According to transition-state theory on optB88-vdW//r2SCAN+rVV10 (no better than guessing on published processes), the initial uptake of MoCl5 after the inhibitor (dimethylamino)trimethylsilane (100 Pa; a layer with a one-molecule gap in each cell wherever it stays) on Si(100)-(2×1), with one H on each dimer atom versus amorphous SiO2 with 4.1 OH per nm² (precursor at 10 Pa) (remark: r2SCAN+rVV10 missed its lab check on sticking probabilities; first steps on ideal surfaces, not a film's selectivity; one patch of a glass that a learned potential made; the slab has a lower form; this approach missed its lab check on selectivity) has a log10 of the uptake rate on H-terminated Si over that on SiO2 (250 °C) of 1.5.